Calculations on Sn2CuAu in R-3 with DFT-PBEsol yield a lowest optical phonon frequency at Γ (imaginary shown as negative) of 48.29 cm^-1.
Calculations on CuRh3Sc4 in P4/mmm with SevenNet-l3i5 (machine-learned potential) yield a lowest optical phonon frequency at Γ (imaginary shown as negative) of 55.03 cm^-1.
With MACE-MPA-0 (machine-learned potential), we obtain for Pd5Ni in R32 a lowest optical phonon frequency at Γ (imaginary shown as negative) of 67.23 cm^-1.
Calculations on ScNi2P2 in I4/mmm with DFT-PBEsol yield a lowest optical phonon frequency at Γ (imaginary shown as negative) of 151.1 cm^-1.
Calculations on FePd2Cu in P4/mmm with SevenNet-0 (machine-learned potential) (remark: doubtful: it relaxed to a cell whose proportions differ from the given one's by over 8%) yield a lowest optical phonon frequency at Γ (imaginary shown as negative) of 90.34 cm^-1.
With DFT-PBEsol, we obtain for PtRh2Ru in I4/mmm a lowest optical phonon frequency at Γ (imaginary shown as negative) of 168.7 cm^-1.
With DFT-PBEsol, we obtain for AlGa4P4As in I-4m2 a lowest optical phonon frequency at Γ (imaginary shown as negative) of 69.10 cm^-1.
Calculations on SnInPd4Ca2 in P-3m1 with SevenNet-l3i5 (machine-learned potential) yield a lowest optical phonon frequency at Γ (imaginary shown as negative) of 46.44 cm^-1.
With DFT-PBEsol, we obtain for NiCo2Fe3 in P4mm a lowest optical phonon frequency at Γ (imaginary shown as negative) of 92.62 cm^-1.
With DFT-PBEsol, we obtain for TiVInC in P63mc a lowest optical phonon frequency at Γ (imaginary shown as negative) of 67.59 cm^-1.
With DFT-PBEsol, we obtain for Sn2In2Cu in C2/c a lowest optical phonon frequency at Γ (imaginary shown as negative) of 34.60 cm^-1.
Calculations on AlPt5 in P-62m with DFT-PBEsol yield a lowest optical phonon frequency at Γ (imaginary shown as negative) of 69.95 cm^-1.
With EAM (force field), we obtain for Al3Pd4Zr in R-3m (remark: doubtful: it relaxed to a cell whose proportions differ from the given one's by over 8%) a lowest optical phonon frequency at Γ (imaginary shown as negative) of 56.98 cm^-1.
With DFT-PBEsol, we obtain for InRh2Ba in P6_3/mmc a lowest optical phonon frequency at Γ (imaginary shown as negative) of 25.03 cm^-1.
With DFT-PBEsol, we obtain for MoCo3Ni4 in I4/mmm a lowest optical phonon frequency at Γ (imaginary shown as negative) of 149.7 cm^-1.
Calculations on Ag2BaSiS2Te2 in C2 with DFT-PBEsol yield a lowest optical phonon frequency at Γ (imaginary shown as negative) of -35.94 cm^-1.
Calculations on Co5Mn6Ge in Cmmm with DFT (r2SCAN) yield a lowest optical phonon frequency at Γ (imaginary shown as negative) of 108.3 cm^-1.
Calculations on Hf6AuAs2 in P-62m with MACE-MPA-0 (machine-learned potential) yield a lowest optical phonon frequency at Γ (imaginary shown as negative) of 50.37 cm^-1.
Calculations on IrRh2CoAl4 in R-3m with SevenNet-0 (machine-learned potential) yield a lowest optical phonon frequency at Γ (imaginary shown as negative) of 88.39 cm^-1.
With PET-OMat-S+D3(BJ) (machine-learned potential), we obtain for Hf2TiS5Se in Cm a lowest optical phonon frequency at Γ (imaginary shown as negative) of -60.16 cm^-1.
Calculations on GaMnSi in I4/mmm with DFT-PBEsol yield a lowest optical phonon frequency at Γ (imaginary shown as negative) of 83.02 cm^-1.
Calculations on TiZrSi in P4/nmm with DFT-PBEsol yield a lowest optical phonon frequency at Γ (imaginary shown as negative) of 144.2 cm^-1.
With DFT-PBEsol, we obtain for Cu2NiSr in R-3m a lowest optical phonon frequency at Γ (imaginary shown as negative) of 69.61 cm^-1.
Calculations on CuNiZr2 in P2_1/m with DFT-PBEsol yield a lowest optical phonon frequency at Γ (imaginary shown as negative) of 64.40 cm^-1.